First-principles data

Within DFT-PBEsol, TiTaRe3 [Fmm2, No. 42] (5 GPa) is found to have a near-Fermi-level density of states (DOS, window half-width ≈ 0.2 eV) of 0.615 states/eV per atom.

As measured, S (Fddd) has a band gap of 2.65 eV (298 K). S (sulfur) [Pnnm, No. 58] was studied in HSE06+D3(BJ), where its calculated bandgap equals 3.2 eV.

Within DFT-r2SCAN, Fe5Pt6Ni [Cmmm, No. 65] is found to have a mean atomic volume of 14 A^3/atom.

NbW3S3Se5 [P3m1, No. 156] was studied in r²SCAN+D3(BJ), where its E_form equals -0.8 eV per atom.

CeNiCd [P-62m, No. 189] was studied in DFT-PBEsol, where its near-Fermi-level density of states (DOS, window half-width ≈ 0.2 eV) equals 1.744 states/eV per atom.

Experimentally, Au (Fm-3m) has a shear modulus of 27.5 GPa, a Young's modulus of 79 GPa (fcc), a C11 of 186 GPa (fcc, single crystal, 298 K) and a C12 of 161 GPa (single crystal, 298 K). Within DFT-r2SCAN, face-centered cubic gold is found to have a near-Fermi-level density of states (DOS, window half-width ≈ 0.2 eV) of 0.271 states/eV per atom, a ⟨vF⟩ of 14.25 10⁵ m/s, a modulus of rigidity (Hill average) of 18.47 GPa, a Hill-averaged Young's modulus of 53.30 GPa, an elastic modulus C11 of 169.7 GPa and an elastic modulus C12 of 147.8 GPa.

Within DFT-HSE06, Ca2Ir4ZnPb3 [P-4m2] is found to have a mean atomic volume of 21 A^3/atom.

Within MACE-MPA-0 (machine-learned potential), MgCdZn4Te6 [Cm] is found to have an incompressibility of 42 GPa.

Within DFT-HSE06, dry ice (carbon dioxide) is found to have a calculated minimum direct band gap of 8.697 eV.

Cd5ZnS3Se3 [P3m1] (-0.75% biaxial strain in the (10-10) plane) was studied in DFT-PBEsol, where its calculated bandgap equals 0.6 eV.

Within PET-OMat-S (machine-learned potential), BaCu2As2 [P4/nmm] is found to have a mean atomic volume of 20 A^3/atom.

Ru9Rh [P-6m2, No. 187] was studied in PBEsol+DMFT, where its long-time d-shell moment in the paramagnet (maximum over sites) equals 0.125 μB, its max. d-shell μ_inst equals 1.596 μB and its quasiparticle mass renormalization equals 1.179.